At the transition-state theory with Eckart tunneling on PW6B95-D3(BJ)//ωB97X-D3(BJ) level, the vapor-phase conversion of MoF$_5$ to Mo(CH$_3$CH(CH$_3$)O)F$_4$ by protonolysis with CH$_3$CH(CH$_3$)OH (byproduct HF) (remark: the same calculation in ωB97M-V missed its lab check on rates; overstated, as the saddle lies below the reactants) shows a log10 of the rate constant in cm³ molecule⁻¹ s⁻¹ (100 °C, high-pressure limit) of -12.4, a log10 of the rate constant in cm³ molecule⁻¹ s⁻¹ (200 °C, high-pressure limit) of -13.1, a log10 of the rate constant in cm³ molecule⁻¹ s⁻¹ (300 °C, high-pressure limit) of -13.5 and a log10 of the rate constant in cm³ molecule⁻¹ s⁻¹ (400 °C, high-pressure limit) of -13.8.
According to transition-state theory with Eckart tunneling on PBE0-D3(BJ)//ωB97X-D3(BJ), the gas-phase protolysis Mo(OH)F5 + H2O → Mo(OH)2F4 + HF (remark: the same calculation in ωB97M-V missed its lab check on rates) has a log10 of the rate constant in cm³ molecule⁻¹ s⁻¹ (100 °C, high-pressure limit) of -22.0, a log10 of the rate constant in cm³ molecule⁻¹ s⁻¹ (200 °C, high-pressure limit) of -20.4, a log10 of the rate constant in cm³ molecule⁻¹ s⁻¹ (300 °C, high-pressure limit) of -19.4 and a log10 of the rate constant in cm³ molecule⁻¹ s⁻¹ (400 °C, high-pressure limit) of -18.6.
According to transition-state theory with Eckart tunneling on PBE0-D3(BJ)//ωB97X-D3(BJ), the homogeneous gas-phase protolytic reaction between BCl$_3$ and (CH$_3$)$_3$CNH$_2$ producing BCl$_2$NHC(CH$_3$)$_3$ and HCl (remark: the same calculation in ωB97M-V missed its lab check on rates) has a log10 of the rate constant in cm³ molecule⁻¹ s⁻¹ (100 °C, high-pressure limit) of -14.2, a log10 of the rate constant in cm³ molecule⁻¹ s⁻¹ (200 °C, high-pressure limit) of -14.3, a log10 of the rate constant in cm³ molecule⁻¹ s⁻¹ (300 °C, high-pressure limit) of -14.4 and a log10 of the rate constant in cm³ molecule⁻¹ s⁻¹ (400 °C, high-pressure limit) of -14.4.
At the transition-state theory with Eckart tunneling on r2SCAN-D4//ωB97X-D3(BJ) level, the homogeneous gas-phase protolytic reaction between IrF$_6$ and H$_2$O$_2$ producing Ir(OOH)F$_5$ and HF (remark: the same calculation in ωB97M-V missed its lab check on rates; needs a change of spin, so may be far slower; overstated, as the saddle lies below the reactants; strong spin-orbit coupling is left out) shows a log10 of the rate constant in cm³ molecule⁻¹ s⁻¹ (100 °C, quartet path, high-pressure limit) of -19.4, a log10 of the rate constant in cm³ molecule⁻¹ s⁻¹ (200 °C, quartet path, high-pressure limit) of -17.9, a log10 of the rate constant in cm³ molecule⁻¹ s⁻¹ (300 °C, quartet path, high-pressure limit) of -16.8 and a log10 of the rate constant in cm³ molecule⁻¹ s⁻¹ (400 °C, quartet path, high-pressure limit) of -16.1.
At the transition-state theory with Eckart tunneling on ωB97M-V//ωB97X-D3(BJ) level, the gas-phase oxidative addition Pt(acac)2 + CH3CH2I → Pt(C2H5)(acac)2I (acac: acetylacetonate) (remark: this method missed its lab check on rates; may be far slower at low pressure; backside and radical paths weren't searched) shows a log10 of the rate constant in cm³ molecule⁻¹ s⁻¹ (100 °C, high-pressure limit) of -39.0, a log10 of the rate constant in cm³ molecule⁻¹ s⁻¹ (200 °C, high-pressure limit) of -33.8, a log10 of the rate constant in cm³ molecule⁻¹ s⁻¹ (300 °C, high-pressure limit) of -30.4 and a log10 of the rate constant in cm³ molecule⁻¹ s⁻¹ (400 °C, high-pressure limit) of -28.0.
At the transition-state theory with Eckart tunneling on r2SCAN-D4//ωB97X-D3(BJ) level, the gas-phase protolysis WBr5 + CH3CH2OH → W(CH3CH2O)Br4 + HBr (remark: the same calculation in ωB97M-V missed its lab check on rates; strong spin-orbit coupling is left out) shows a log10 of the rate constant in cm³ molecule⁻¹ s⁻¹ (100 °C, high-pressure limit) of -12.9, a log10 of the rate constant in cm³ molecule⁻¹ s⁻¹ (200 °C, high-pressure limit) of -13.4, a log10 of the rate constant in cm³ molecule⁻¹ s⁻¹ (300 °C, high-pressure limit) of -13.7 and a log10 of the rate constant in cm³ molecule⁻¹ s⁻¹ (400 °C, high-pressure limit) of -13.9.
According to transition-state theory with Eckart tunneling on r2SCAN-D4//ωB97X-D3(BJ), the vapor-phase conversion of TaI$_5$ to Ta(N(CH$_3$)$_2$)I4 by protonolysis with HN(CH$_3$)$_2$ (byproduct HI) (remark: the same calculation in ωB97M-V missed its lab check on rates; part of the path wasn't followed, so the barrier may be higher) has a log10 of the rate constant in cm³ molecule⁻¹ s⁻¹ (100 °C, high-pressure limit) of -17.5, a log10 of the rate constant in cm³ molecule⁻¹ s⁻¹ (200 °C, high-pressure limit) of -17.0, a log10 of the rate constant in cm³ molecule⁻¹ s⁻¹ (300 °C, high-pressure limit) of -16.7 and a log10 of the rate constant in cm³ molecule⁻¹ s⁻¹ (400 °C, high-pressure limit) of -16.4.
According to transition-state theory with Eckart tunneling on CCSD(T)//ωB97X-D3(BJ), the gas-phase ligand-exchange reaction InHF$_2$ + SiH$_4$ → InH$_2$F + SiH$_3$F (remark: not checked against measurements; overstated, as the saddle lies below the reactants; its basis overbinds saddles with such heavy atoms, so the barrier is probably too low) has a log10 of the rate constant in cm³ molecule⁻¹ s⁻¹ (100 °C, high-pressure limit) of -13.8, a log10 of the rate constant in cm³ molecule⁻¹ s⁻¹ (200 °C, high-pressure limit) of -13.6, a log10 of the rate constant in cm³ molecule⁻¹ s⁻¹ (300 °C, high-pressure limit) of -13.5 and a log10 of the rate constant in cm³ molecule⁻¹ s⁻¹ (400 °C, high-pressure limit) of -13.3.
According to transition-state theory with Eckart tunneling on CCSD(T)//ωB97X-D3(BJ), the bimolecular gas-phase abstraction step O + Ti(CH$_3$)Cl$_3$ → Ti(CH$_2$)Cl$_3$ + OH (remark: not checked against measurements; a lower saddle may exist; its basis overbinds saddles with such heavy atoms, so the barrier is probably too low) has a log10 of the rate constant in cm³ molecule⁻¹ s⁻¹ (100 °C, high-pressure limit) of -16.2, a log10 of the rate constant in cm³ molecule⁻¹ s⁻¹ (200 °C, high-pressure limit) of -15.4, a log10 of the rate constant in cm³ molecule⁻¹ s⁻¹ (300 °C, high-pressure limit) of -14.8 and a log10 of the rate constant in cm³ molecule⁻¹ s⁻¹ (400 °C, high-pressure limit) of -14.3.
At the transition-state theory with Eckart tunneling on PBE0-D3(BJ)//ωB97X-D3(BJ) level, the homogeneous gas-phase protolytic reaction between WO$_2$ClF and HF producing WO$_2$F$_2$ and HCl (remark: the same calculation in ωB97M-V missed its lab check on rates) shows a log10 of the rate constant in cm³ molecule⁻¹ s⁻¹ (100 °C, high-pressure limit) of -18.0, a log10 of the rate constant in cm³ molecule⁻¹ s⁻¹ (200 °C, high-pressure limit) of -17.1, a log10 of the rate constant in cm³ molecule⁻¹ s⁻¹ (300 °C, high-pressure limit) of -16.4 and a log10 of the rate constant in cm³ molecule⁻¹ s⁻¹ (400 °C, high-pressure limit) of -16.0.
According to transition-state theory with Eckart tunneling on PBE0-D3(BJ)//ωB97X-D3(BJ), the homogeneous gas-phase protolytic reaction between GeHF$_3$ and HF producing GeF$_4$ and H$_2$ (remark: the same calculation in ωB97M-V missed its lab check on rates) has a log10 of the rate constant in cm³ molecule⁻¹ s⁻¹ (100 °C, high-pressure limit) of -33.3, a log10 of the rate constant in cm³ molecule⁻¹ s⁻¹ (200 °C, high-pressure limit) of -29.0, a log10 of the rate constant in cm³ molecule⁻¹ s⁻¹ (300 °C, high-pressure limit) of -26.2 and a log10 of the rate constant in cm³ molecule⁻¹ s⁻¹ (400 °C, high-pressure limit) of -24.2.
At the transition-state theory with Eckart tunneling on PW6B95-D3(BJ)//ωB97X-D3(BJ) level, the protonolysis reaction WBr₅(g) + N₂H₄(g) → W(NH₂NH)Br₄(g) + HBr(g) (remark: the same calculation in ωB97M-V missed its lab check on rates; overstated, as the saddle lies below the reactants; strong spin-orbit coupling is left out) shows a log10 of the rate constant in cm³ molecule⁻¹ s⁻¹ (100 °C, high-pressure limit) of -13.1, a log10 of the rate constant in cm³ molecule⁻¹ s⁻¹ (200 °C, high-pressure limit) of -13.5, a log10 of the rate constant in cm³ molecule⁻¹ s⁻¹ (300 °C, high-pressure limit) of -13.8 and a log10 of the rate constant in cm³ molecule⁻¹ s⁻¹ (400 °C, high-pressure limit) of -13.9.